First-principles data

Q: What does r²SCAN give for the ScGaZnO₄(112̄0) surface in R3m (8.2 Å film)?
A: The ionization potential is 6.07 eV.